We ran ωB97M-V/SMD//B3LYP-D4 on the first transition state in the aqueous cleavage of the Si-Si bond of Si(OH)F-Si on an edge of a ten-atom cage cut from silicon and capped with H, as on a (100) face (a cluster model of silicon) by water (3 further explicit waters, in pure water, direct path with no adduct; at this point: Si-O forms, Si-Si breaks and 2 H transfers) and found that its WBI of the Si–Si bond to the leaving group is 0.28, its q_IAO(central Si) is 1.48 e, its IAO partial charge of the leaving silicon atom is -0.36 e and its Wiberg bond index of the forming Si–O bond is 0.64.
We ran ωB97M-V/SMD//B3LYP-D4 on the first intermediate in the aqueous cleavage of the Si-Si bond of SiH2(OH)-Si(SiH3)2GeH3 (a cluster model of SiGe) by HF (3 further explicit waters, etchant at 1 mol/L, associative path; at this point: adduct) and found that its WBI of the Si–Si bond to the leaving group is 0.89, its q_IAO(central Si) is 1.01 e, its IAO partial charge of the leaving silicon atom is -0.19 e and its Si–F Wiberg index for the newly created bond is 0.36.